Relaxed structures from a DFT study of the reaction ZnEt2 → ZnEt* + Et* (dissociative adsorption) on bare GaAs(110)

They can include metastable forms and reference structures, such as a clean host or a free molecule. Learned potentials proposed many of the starting structures, and made any amorphous part.

A slab (As30C4Ga30H10Zn), relaxed in r2SCAN+rVV10 with the first 24 atoms held:
75
Lattice="11.9803 0 0 0 11.2952 0 0 0 25" pbc="T T F"
As 1.997 1.584 6
As 5.99 1.583 6.001
As 9.984 1.584 6
As 1.997 7.231 6
As 5.99 7.231 6
As 9.984 7.231 6
Ga 0 0.397 6.671
Ga 3.993 0.396 6.671
Ga 7.987 0.396 6.671
Ga 0 6.044 6.671
Ga 3.993 6.044 6.671
Ga 7.987 6.044 6.671
Ga 1.996 2.787 8.159
Ga 5.99 2.787 8.159
Ga 9.984 2.787 8.159
As 0 4.211 8.239
As 3.993 4.21 8.239
As 7.987 4.21 8.239
Ga 1.997 8.434 8.158
Ga 5.99 8.434 8.159
Ga 9.984 8.434 8.158
As 0 9.858 8.238
As 3.993 9.858 8.238
As 7.987 9.858 8.238
As 1.989 1.429 10.233
As 5.985 1.409 10.209
As 9.984 1.427 10.229
Ga 0.003 5.649 10.237
Ga 3.993 5.652 10.227
Ga 7.994 5.654 10.234
As 2.001 7.088 10.238
As 5.992 7.082 10.23
As 9.988 7.084 10.234
Ga 3.98 11.284 10.238
Ga 7.993 11.283 10.235
Ga 11.975 11.283 10.238
Ga 6.006 2.812 12.218
As 3.994 4.223 12.214
As 7.989 4.229 12.212
As 11.975 4.217 12.236
As 7.986 9.843 12.229
As 11.971 9.832 12.224
As 4.009 9.87 12.248
Ga 1.999 2.802 12.291
Ga 9.975 2.795 12.287
Ga 2.003 8.437 12.321
Ga 5.993 8.41 12.316
Ga 9.967 8.394 12.337
Ga 0.034 0.376 13.768
Ga 3.992 0.432 13.796
Ga 8.047 0.395 13.769
Ga 3.964 6.017 13.847
Ga 11.941 6.047 13.819
Ga 7.931 5.818 14.062
As 6.043 1.611 14.389
As 10.03 1.573 14.447
As 1.997 1.605 14.465
As 1.966 7.229 14.47
As 5.96 7.233 14.46
As 9.926 7.191 14.48
H 9.083 4.139 15.482
H 3.688 4.199 15.455
Zn 6.261 4.228 15.572
C 8.228 4.44 16.092
C 4.424 4.329 16.266
H 8.459 5.403 16.555
H 4.257 5.326 16.69
H 7.873 2.388 16.824
H 4.324 2.251 16.937
C 8.075 3.386 17.218
C 4.133 3.255 17.322
H 3.09 3.283 17.649
H 9.007 3.327 17.788
H 7.28 3.639 17.924
H 4.759 3.391 18.206

A slab (As30C4Ga30H10Zn), relaxed in r2SCAN+rVV10 with the first 24 atoms held:
75
Lattice="11.9803 0 0 0 11.2952 0 0 0 25" pbc="T T F"
As 1.997 1.584 6
As 5.99 1.583 6.001
As 9.984 1.584 6
As 1.997 7.231 6
As 5.99 7.231 6
As 9.984 7.231 6
Ga 0 0.397 6.671
Ga 3.993 0.396 6.671
Ga 7.987 0.396 6.671
Ga 0 6.044 6.671
Ga 3.993 6.044 6.671
Ga 7.987 6.044 6.671
Ga 1.996 2.787 8.159
Ga 5.99 2.787 8.159
Ga 9.984 2.787 8.159
As 0 4.211 8.239
As 3.993 4.21 8.239
As 7.987 4.21 8.239
Ga 1.997 8.434 8.158
Ga 5.99 8.434 8.159
Ga 9.984 8.434 8.158
As 0 9.858 8.238
As 3.993 9.858 8.238
As 7.987 9.858 8.238
Ga 3.993 0.003 10.229
Ga 7.992 0.004 10.226
Ga 11.975 0.005 10.226
As 1.995 1.433 10.232
As 5.993 1.431 10.23
As 9.983 1.439 10.228
Ga 0.001 5.641 10.236
Ga 7.986 5.641 10.237
As 1.999 7.071 10.224
As 5.988 7.071 10.224
As 9.984 7.074 10.232
Ga 3.994 5.634 10.252
As 0.006 4.2 12.231
As 3.997 4.204 12.242
As 7.981 4.204 12.235
As 3.993 9.859 12.215
As 7.989 9.86 12.211
As 11.978 9.866 12.214
Ga 2.01 2.775 12.312
Ga 5.981 2.772 12.309
Ga 9.982 2.788 12.302
Ga 5.989 8.445 12.27
Ga 9.985 8.44 12.294
Ga 1.996 8.451 12.265
Ga 3.99 0.361 13.821
Ga 7.992 0.387 13.786
Ga 11.974 0.394 13.792
Ga 8.006 6.041 13.8
Ga 11.959 6.029 13.799
Ga 4.005 5.846 14.026
As 1.983 7.23 14.374
As 6.007 7.243 14.388
As 1.994 1.567 14.471
As 5.992 1.558 14.463
As 9.98 1.584 14.463
As 9.987 7.245 14.467
H 3.771 4.06 15.371
H 3.082 9.822 15.941
H 4.855 9.799 15.922
C 3.999 4.822 16.133
H 6.158 4.547 16.182
Zn 3.921 6.884 16.357
C 3.975 9.771 16.575
C 5.296 4.435 16.845
H 3.119 4.726 16.786
H 5.281 3.392 17.172
H 3.993 10.679 17.187
C 3.969 8.502 17.428
H 5.483 5.059 17.723
H 3.099 8.497 18.092
H 4.858 8.468 18.064

A slab (As30C4Ga30H10Zn), relaxed in r2SCAN+rVV10 with the first 24 atoms held:
75
Lattice="11.9803 0 0 0 11.2952 0 0 0 25" pbc="T T F"
As 1.997 1.584 6
As 5.99 1.583 6
As 9.984 1.584 6
As 1.997 7.231 6
As 5.99 7.231 6
As 9.984 7.231 6
Ga 0 0.397 6.671
Ga 3.993 0.396 6.671
Ga 7.987 0.396 6.671
Ga 0 6.044 6.671
Ga 3.993 6.044 6.671
Ga 7.987 6.044 6.671
Ga 1.996 2.787 8.159
Ga 5.99 2.787 8.159
Ga 9.984 2.787 8.159
As 0 4.211 8.239
As 3.993 4.21 8.239
As 7.987 4.21 8.239
Ga 1.997 8.434 8.158
Ga 5.99 8.434 8.159
Ga 9.984 8.434 8.158
As 0 9.858 8.238
As 3.993 9.858 8.238
As 7.987 9.858 8.238
As 1.994 1.427 10.228
As 5.992 1.426 10.228
As 9.984 1.429 10.231
Ga 3.993 5.645 10.229
Ga 7.99 5.65 10.23
Ga 11.979 5.65 10.231
As 1.998 7.081 10.232
As 5.99 7.079 10.228
As 9.984 7.086 10.235
Ga 0 11.288 10.236
Ga 3.992 11.292 10.237
Ga 7.987 11.289 10.236
As 0.004 4.206 12.215
As 3.994 4.172 12.198
As 7.982 4.206 12.214
As 0.005 9.864 12.243
As 3.993 9.89 12.234
As 7.983 9.866 12.243
Ga 1.99 2.76 12.311
Ga 5.996 2.761 12.309
Ga 9.984 2.79 12.297
Ga 9.983 8.446 12.305
Ga 2.014 8.451 12.292
Ga 5.974 8.456 12.28
Ga 0.008 0.416 13.805
Ga 7.982 0.418 13.808
Ga 3.99 5.987 13.757
Ga 8.012 6.026 13.788
Ga 11.96 6.026 13.79
Ga 3.998 0.286 13.993
As 2.005 7.193 14.428
As 5.982 7.194 14.411
As 1.995 1.605 14.472
As 5.998 1.611 14.471
As 9.986 1.6 14.46
As 9.984 7.238 14.473
H 3.075 10.027 15.403
H 4.902 10.098 15.397
C 3.991 10.015 16.011
Zn 4.079 8.094 16.511
H 3.837 5.601 16.781
H 3.856 0.741 16.89
C 3.954 10.987 17.188
H 6.274 6.026 17.373
C 4.125 6.401 17.475
H 3.111 10.766 17.845
H 4.863 10.908 17.788
C 5.475 6.078 18.118
H 3.336 6.424 18.235
H 5.459 5.116 18.64
H 5.769 6.835 18.849

A slab (As30C4Ga30H10Zn), relaxed in r2SCAN+rVV10 with the first 24 atoms held:
75
Lattice="11.9803 0 0 0 11.2952 0 0 0 25" pbc="T T F"
As 1.997 1.584 6
As 5.99 1.583 6.001
As 9.984 1.584 6
As 1.997 7.231 6
As 5.99 7.231 6
As 9.984 7.231 6
Ga 0 0.397 6.671
Ga 3.993 0.396 6.671
Ga 7.987 0.396 6.671
Ga 0 6.044 6.671
Ga 3.993 6.044 6.671
Ga 7.987 6.044 6.671
Ga 1.996 2.787 8.159
Ga 5.99 2.787 8.159
Ga 9.984 2.787 8.159
As 0 4.211 8.239
As 3.993 4.21 8.238
As 7.987 4.21 8.238
Ga 1.997 8.434 8.158
Ga 5.99 8.434 8.159
Ga 9.984 8.434 8.158
As 0 9.858 8.238
As 3.994 9.858 8.238
As 7.987 9.858 8.238
As 2.002 1.408 10.209
As 5.998 1.429 10.233
As 9.984 1.428 10.229
Ga 7.983 5.648 10.237
Ga 3.993 5.652 10.227
Ga 11.973 5.654 10.234
As 1.995 7.082 10.23
As 5.985 7.088 10.238
As 9.979 7.083 10.234
Ga 4.007 11.284 10.237
Ga 7.992 11.283 10.237
Ga 11.974 11.283 10.234
Ga 1.981 2.813 12.217
As 3.992 4.224 12.215
As 7.993 4.216 12.236
As 11.978 4.229 12.212
As 0 9.841 12.226
As 7.996 9.832 12.223
As 3.977 9.87 12.247
Ga 5.988 2.803 12.291
Ga 9.993 2.794 12.288
Ga 1.994 8.41 12.316
Ga 5.984 8.438 12.32
Ga 9.998 8.392 12.337
Ga 3.995 0.432 13.796
Ga 7.951 0.374 13.768
Ga 11.917 0.389 13.768
Ga 4.022 6.019 13.85
Ga 8.027 6.047 13.819
Ga 0.059 5.817 14.065
As 1.94 1.607 14.387
As 9.937 1.569 14.447
As 5.99 1.606 14.466
As 2.026 7.236 14.46
As 6.022 7.231 14.469
As 10.042 7.19 14.479
H 4.291 4.21 15.435
H 10.88 4.135 15.473
Zn 1.719 4.197 15.566
C 11.735 4.434 16.083
C 3.558 4.328 16.252
H 11.505 5.397 16.546
H 3.711 5.328 16.673
H 0.104 2.381 16.82
H 3.706 2.252 16.92
C 11.881 3.38 17.211
C 3.875 3.261 17.306
H 4.919 3.312 17.631
H 10.948 3.323 17.778
H 0.694 3.634 17.919
H 3.248 3.381 18.192

A slab (As30C4Ga30H10Zn), relaxed in r2SCAN+rVV10 with the first 24 atoms held:
75
Lattice="11.9803 0 0 0 11.2952 0 0 0 25" pbc="T T F"
As 1.997 1.584 6
As 5.99 1.583 6.001
As 9.984 1.584 6
As 1.997 7.231 6
As 5.99 7.231 6
As 9.984 7.231 6
Ga 0 0.397 6.671
Ga 3.993 0.396 6.671
Ga 7.987 0.396 6.671
Ga 0 6.044 6.671
Ga 3.993 6.044 6.671
Ga 7.987 6.044 6.671
Ga 1.996 2.787 8.159
Ga 5.99 2.787 8.159
Ga 9.984 2.787 8.159
As 0 4.211 8.239
As 3.993 4.21 8.239
As 7.987 4.21 8.239
Ga 1.997 8.434 8.158
Ga 5.99 8.434 8.159
Ga 9.984 8.434 8.158
As 0 9.858 8.238
As 3.993 9.858 8.238
As 7.987 9.858 8.238
Ga 4.003 -0.001 10.231
Ga 11.977 0.02 10.225
As 2.008 1.436 10.234
As 5.991 1.445 10.24
As 9.968 1.432 10.226
Ga 7.98 5.637 10.243
Ga 11.977 5.641 10.226
As 2.005 7.053 10.2
As 5.991 7.074 10.226
As 9.981 7.07 10.227
Ga 7.978 11.29 10.233
Ga 4.01 5.623 10.266
As 0.007 4.146 12.18
Ga 1.998 8.456 12.201
As 4.008 9.845 12.221
As 7.971 9.844 12.218
As 11.975 9.863 12.21
Ga 2.071 2.799 12.303
Ga 5.952 2.819 12.307
Ga 9.958 2.777 12.299
As 7.976 4.229 12.259
As 4 4.3 12.308
Ga 5.984 8.386 12.316
Ga 9.978 8.444 12.278
Ga 11.889 5.961 13.715
Ga 0.005 0.396 13.791
Ga 4.007 0.388 13.784
Ga 7.99 0.383 13.779
Ga 7.942 6.075 13.836
As 1.986 7.072 14.228
As 2.009 1.571 14.448
Ga 4.155 5.661 14.384
As 9.999 7.221 14.441
As 6 1.572 14.452
As 9.983 1.575 14.458
As 5.992 7.291 14.493
Zn 0.858 8.676 15.542
H 3.013 4.042 15.977
C 3.914 4.655 16.071
H 4.758 3.964 16.156
H 9.978 9.978 16.178
H 0.338 11.001 16.413
C 0.102 9.99 16.764
C 10.592 9.855 17.073
H 2.987 6.267 17.206
C 3.834 5.578 17.282
H 4.735 6.187 17.388
H 10.35 8.875 17.486
H 0.696 9.867 17.678
H 10.273 10.611 17.797
H 3.708 5.014 18.211

A slab (As30C4Ga30H10Zn), relaxed in r2SCAN+rVV10 with the first 24 atoms held:
75
Lattice="11.9803 0 0 0 11.2952 0 0 0 25" pbc="T T F"
As 1.997 1.584 6
As 5.99 1.583 6
As 9.984 1.584 6
As 1.997 7.231 6
As 5.99 7.231 6
As 9.984 7.231 6
Ga 0 0.397 6.671
Ga 3.993 0.396 6.671
Ga 7.987 0.396 6.671
Ga 0 6.044 6.671
Ga 3.993 6.044 6.671
Ga 7.987 6.044 6.671
Ga 1.996 2.787 8.159
Ga 5.99 2.787 8.159
Ga 9.984 2.787 8.159
As 0 4.211 8.239
As 3.993 4.21 8.239
As 7.987 4.21 8.239
Ga 1.997 8.434 8.158
Ga 5.99 8.434 8.159
Ga 9.984 8.434 8.158
As 0 9.858 8.238
As 3.993 9.858 8.238
As 7.987 9.858 8.238
Ga 4.002 0.003 10.231
Ga 11.978 0.019 10.225
As 2.006 1.44 10.239
As 5.993 1.443 10.237
As 9.971 1.434 10.226
Ga 7.979 5.637 10.242
Ga 11.974 5.638 10.23
As 2.004 7.048 10.194
As 5.988 7.072 10.225
As 9.98 7.07 10.23
Ga 7.981 11.291 10.232
Ga 4.009 5.62 10.266
As 0.004 4.158 12.198
Ga 2.003 8.455 12.189
As 4.009 9.846 12.219
As 7.97 9.843 12.213
As 11.977 9.861 12.209
Ga 2.061 2.796 12.317
Ga 5.955 2.814 12.304
Ga 9.955 2.784 12.295
As 7.974 4.233 12.26
As 4 4.287 12.305
Ga 5.985 8.384 12.314
Ga 9.979 8.445 12.28
Ga 11.882 5.981 13.737
Ga 4.001 0.385 13.786
Ga 7.984 0.381 13.773
Ga 11.977 0.39 13.795
Ga 7.951 6.08 13.837
As 2.017 7.049 14.203
As 5.996 1.569 14.45
As 9.974 1.578 14.448
Ga 4.175 5.645 14.375
As 1.999 1.557 14.466
As 9.991 7.246 14.459
As 5.996 7.289 14.489
Zn 1.036 8.719 15.518
H 3.041 4.019 15.966
C 3.935 4.64 16.064
H 4.786 3.957 16.151
H 11.465 10.615 16.154
C 0.218 10.013 16.707
H 0.99 10.708 17.048
H 2.988 6.241 17.199
C 3.842 5.562 17.275
H 4.737 6.181 17.381
H 10.713 8.649 17.547
C 11.501 9.324 17.885
H 3.723 4.996 18.203
H 0.221 8.739 18.484
H 11.039 10.059 18.551

A slab (As30C4Ga30H10Zn), relaxed in r2SCAN+rVV10 with the first 24 atoms held:
75
Lattice="11.9803 0 0 0 11.2952 0 0 0 25" pbc="T T F"
As 1.997 1.584 6
As 5.99 1.583 6.001
As 9.984 1.584 6
As 1.997 7.231 6
As 5.99 7.231 6
As 9.984 7.231 6
Ga 0 0.397 6.671
Ga 3.993 0.396 6.671
Ga 7.987 0.396 6.671
Ga 0 6.044 6.671
Ga 3.993 6.044 6.671
Ga 7.987 6.044 6.671
Ga 1.996 2.787 8.159
Ga 5.99 2.787 8.159
Ga 9.984 2.787 8.159
As 0 4.211 8.239
As 3.993 4.21 8.239
As 7.987 4.21 8.239
Ga 1.997 8.434 8.158
Ga 5.99 8.434 8.159
Ga 9.984 8.434 8.158
As 0 9.858 8.238
As 3.993 9.858 8.238
As 7.987 9.858 8.238
Ga -0.001 0.017 10.228
Ga 4.001 0.002 10.23
As 2.007 1.439 10.236
As 5.992 1.444 10.239
As 9.971 1.432 10.227
Ga 7.979 5.636 10.244
Ga 11.974 5.64 10.226
As 2.003 7.051 10.199
As 5.989 7.071 10.222
As 9.979 7.07 10.228
Ga 7.98 11.291 10.232
Ga 4.008 5.622 10.266
As 0.005 4.15 12.185
Ga 2.002 8.448 12.204
As 4.004 9.844 12.217
As 7.971 9.843 12.213
As 11.977 9.857 12.215
Ga 2.07 2.805 12.304
Ga 5.95 2.818 12.306
Ga 9.956 2.78 12.297
As 7.974 4.232 12.263
As 4.002 4.303 12.311
Ga 5.982 8.388 12.306
Ga 9.977 8.44 12.281
Ga 11.89 5.963 13.727
Ga 3.997 0.385 13.78
Ga 7.983 0.38 13.776
Ga 11.977 0.397 13.787
Ga 7.948 6.08 13.841
As 2.007 7.047 14.225
As 1.999 1.57 14.448
As 5.992 1.566 14.448
Ga 4.181 5.656 14.399
As 9.976 1.574 14.455
As 10.001 7.226 14.45
As 6 7.305 14.481
Zn 0.957 8.671 15.574
H 3.78 3.57 15.806
C 4.067 4.591 16.073
H 10.13 10.083 16.185
H 6.2 4.198 16.281
H 0.53 10.985 16.493
H 3.244 5.003 16.665
C 0.238 9.98 16.817
C 5.37 4.606 16.865
C 10.717 9.909 17.09
H 5.648 5.618 17.169
H 10.419 8.932 17.473
H 0.804 9.805 17.74
H 5.291 3.998 17.772
H 10.417 10.663 17.824

A slab (As30C4Ga30H10Zn), relaxed in r2SCAN+rVV10 with the first 24 atoms held:
75
Lattice="11.9803 0 0 0 11.2952 0 0 0 25" pbc="T T F"
As 1.997 1.584 6
As 5.99 1.583 6.001
As 9.984 1.584 6
As 1.997 7.231 6
As 5.99 7.231 6
As 9.984 7.231 6
Ga 0 0.397 6.671
Ga 3.993 0.396 6.671
Ga 7.987 0.396 6.671
Ga 0 6.044 6.671
Ga 3.993 6.044 6.671
Ga 7.987 6.044 6.671
Ga 1.996 2.787 8.159
Ga 5.99 2.787 8.159
Ga 9.984 2.787 8.159
As 0 4.211 8.239
As 3.993 4.21 8.238
As 7.987 4.21 8.238
Ga 1.997 8.434 8.158
Ga 5.99 8.434 8.159
Ga 9.984 8.434 8.158
As 0 9.858 8.238
As 3.994 9.858 8.238
As 7.987 9.858 8.238
Ga 4.002 -0.001 10.231
Ga 11.977 0.019 10.225
As 2.008 1.436 10.235
As 5.991 1.444 10.239
As 9.968 1.432 10.226
Ga 7.98 5.637 10.242
Ga 11.976 5.641 10.226
As 2.005 7.053 10.199
As 5.99 7.073 10.226
As 9.98 7.07 10.227
Ga 7.979 11.289 10.233
Ga 4.01 5.623 10.265
As 0.007 4.148 12.182
Ga 1.998 8.457 12.2
As 4.008 9.845 12.221
As 7.97 9.844 12.217
As 11.974 9.862 12.211
Ga 2.069 2.799 12.304
Ga 5.952 2.817 12.306
Ga 9.958 2.779 12.297
As 7.975 4.228 12.258
As 4 4.298 12.308
Ga 5.984 8.385 12.317
Ga 9.978 8.443 12.279
Ga 11.886 5.964 13.719
Ga 0.002 0.398 13.789
Ga 4.006 0.388 13.784
Ga 7.989 0.382 13.778
Ga 7.942 6.073 13.834
As 1.99 7.067 14.223
As 2.006 1.57 14.449
Ga 4.157 5.658 14.383
As 9.994 7.223 14.443
As 5.999 1.571 14.452
As 9.982 1.577 14.456
As 5.993 7.289 14.492
Zn 0.898 8.67 15.563
H 3.033 4.022 15.973
C 3.921 4.651 16.071
H 4.778 3.975 16.16
H 10.04 10.039 16.166
H 0.42 10.988 16.46
C 0.151 9.979 16.793
C 10.633 9.878 17.07
H 2.959 6.245 17.202
C 3.82 5.574 17.281
H 4.708 6.201 17.387
H 10.355 8.896 17.455
H 0.723 9.826 17.716
H 10.319 10.626 17.804
H 3.703 5.008 18.209
